| crystal | space group | system | functional | c-axis lattice thermal conductivity at 300 K from the Boltzmann transport equation with r2SCAN [W/(m·K)] |
|---|---|---|---|---|
| KCuTe | P63/mmc, #194 | temperature: 300 | r2SCAN+rVV10 | 1.27 |
| NaCuTe | F-43m, #216 | temperature: 300 | r2SCAN+rVV10 | 0.86 |
| BeCN2 | Cmc21, #36 | temperature: 300 | r2SCAN | 140.14 |
| Be3WN4 | Pmn21, #31 | temperature: 300 | r2SCAN | 31.25 |